SrSn$_{3}$Te$_{4}$ (P4/mmm) by HSE06 hybrid DFT => computed VBM–CBM gap 0.53 eV
TiNiOs (P6$_{3}$/mmc) by r2SCAN meta-GGA => computed VBM–CBM gap 0.00 eV
Y$_{2}$P$_{4}$O$_{13}$ (C222$_{1}$) by DD-r2SCANH with spin-orbit coupling => computed VBM–CBM gap 9.92 eV
antiperovskite La$_{3}$AlN by r2SCAN meta-GGA => computed VBM–CBM gap 0.00 eV
TiTa$_{6}$W$_{5}$ (P2/m) by r2SCAN meta-GGA => computed VBM–CBM gap 0.00 eV
Ba$_{3}$La$_{2}$Ti$_{2}$Nb$_{2}$O$_{15}$ (P-3m1) by r2SCAN meta-GGA => computed VBM–CBM gap 2.95 eV
pyrochlore lutetium stannate by HSE06 hybrid DFT => computed VBM–CBM gap 4.47 eV
Pr2GaSe (Cmcm) by r2SCAN meta-GGA (remark: 4f levels left out) => computed VBM–CBM gap 0.00 eV
CsVN$_{2}$ (Fd-3m) by HSE06 hybrid DFT => computed VBM–CBM gap 1.26 eV
Sr$_{3}$(AsO$_{4}$)$_{2}$ (strontium orthoarsenate) (R-3m) by r2SCAN meta-GGA => computed VBM–CBM gap 5.03 eV
Hf$_{5}$Ga$_{4}$ (Pnma) by r2SCAN meta-GGA => computed VBM–CBM gap 0.00 eV
cinnabar-type HgSe (P3221) by evGW0 => computed VBM–CBM gap 1.57 eV; vs lab value: HgSe (F-43m): band gap = 0.0 eV (zero-gap material)
BaYAgSe$_{3}$ (Cmcm) by HSE06 hybrid DFT => computed VBM–CBM gap 2.07 eV
Li12AuPa3Se16 (C2) by HSE06 hybrid DFT => computed VBM–CBM gap 1.12 eV
Hf$_{3}$SnO$_{8}$ (P-1) by HSE06 hybrid DFT => computed VBM–CBM gap 5.54 eV
NdAsTe (Pnma), start: r²SCAN by GW (G0W0@r2SCAN) (remark: 4f levels left out) => computed VBM–CBM gap 0.60 eV